Calculated properties

Within HSE06 hybrid DFT, trigonal rubidium silver hafnium fluoride (RbAgHfF6) (P312) is found to have a softest optical mode frequency at q = 0 (negative if unstable) of 30.50 cm^-1. Within r2SCAN meta-GGA, tetragonal copper cadmium gallium selenide (CuCd2GaSe4) (I-4) (-3.6% (110) biaxial strain, out-of-plane dimension fixed) is found to have a softest optical mode frequency at q = 0 (negative if unstable) of 35.75 cm^-1. rhombohedral Mo4S7Te (R3m) was studied in HSE06 hybrid DFT (remark: doubtful: the run may have ended in a false, metastable or unconverged electronic or spin state), where its softest optical mode frequency at q = 0 (negative if unstable) equals -365.2 cm^-1. PtCuAl2 (I-4m2) was studied in DFT (PBEsol), where its softest optical mode frequency at q = 0 (negative if unstable) equals 130.6 cm^-1, its ab-plane electron-phonon resistivity at 300 K equals 6.965 μΩ·cm, its c-axis electron-phonon resistivity at 300 K equals 14.38 μΩ·cm, its total EPC strength λ equals 0.240 and its electronic MFP λ_e (T = 300 K) equals 18.65 nm. monoclinic lanthanum indium bismuth telluride (LaIn2BiTe4) (P2/m) was studied in DFT-LDA, where its softest optical mode frequency at q = 0 (negative if unstable) equals 18.12 cm^-1. monoclinic Co2AlNi2 intermetallic (C2/m) was studied in SevenNet-0 (machine-learned potential), where its softest optical mode frequency at q = 0 (negative if unstable) equals 160.9 cm^-1. Within DFT-LDA, tetragonal lithium cadmium gallium sulfide (LiCd2GaS4) (I-42m) is found to have a softest optical mode frequency at q = 0 (negative if unstable) of 67.07 cm^-1. tetragonal PbAgSeF (P4/nmm) was studied in DFT (PBEsol), where its softest optical mode frequency at q = 0 (negative if unstable) equals 39.49 cm^-1, its direction-averaged optical dielectric constant equals 10.41 and its mean long-wavelength refractive index equals 3.226. Within DFT (PBEsol), trigonal magnesium zinc selenide (MgZnSe2) (P3m1) is found to have a softest optical mode frequency at q = 0 (negative if unstable) of 50.13 cm^-1, a direction-averaged optical dielectric constant of 6.013 and a mean long-wavelength refractive index of 2.452. trigonal aluminum lead telluride (AlPbTe3) (P-31m) was studied in rVV10, where its softest optical mode frequency at q = 0 (negative if unstable) equals -31.43 cm^-1. orthorhombic WRuRhPt intermetallic (Pmmm) was studied in DFT (PBEsol), where its softest optical mode frequency at q = 0 (negative if unstable) equals 66.13 cm^-1, its total EPC strength λ equals 0.540 and its electronic MFP λ_e (T = 300 K) equals 4.713 nm. tetragonal Nb5Fe intermetallic (P4/mmm) was studied in MACE-MPA-0 (machine-learned potential), where its softest optical mode frequency at q = 0 (negative if unstable) equals 65.55 cm^-1. tetragonal magnesium zinc rhodium nitride (MgZnRh2N2) (P4/mmm) was studied in WC, where its softest optical mode frequency at q = 0 (negative if unstable) equals 81.67 cm^-1. trigonal cesium rubidium potassium arsenide (CsRb3K2As2) (P3m1) (-1% [0001] uniaxial strain) was studied in SevenNet-0 (machine-learned potential), where its softest optical mode frequency at q = 0 (negative if unstable) equals 37.01 cm^-1. Within r2SCAN meta-GGA, tetragonal RuPdNi2 intermetallic (P4/mmm) (remark: doubtful: a missing or small moment may come from starting with too little spin, or none) is found to have a softest optical mode frequency at q = 0 (negative if unstable) of 149.4 cm^-1. Within HSE06+D3(BJ), tetragonal copper vanadium sulfide (Cu2VS4) (P-42m) (+2.4% (001) biaxial strain, out-of-plane dimension fixed) is found to have a softest optical mode frequency at q = 0 (negative if unstable) of 73.74 cm^-1.